DFT results

The reaction H(surface) + HCl(g) → Cl(surface) + H2(g) on Si(100)-(2×1), with one H on each dimer atom, after replacing 5.1 H per nm² by Cl (1.18 nm² cell) was studied in RPBE//r²SCAN+rVV10 (remark: r2SCAN+rVV10 missed its lab check on metals), where its average reaction energy from zero to this coverage equals -0.60 eV and its mean ΔE$_{rxn}$ from 3.4 nm⁻² up to this coverage equals -0.55 eV.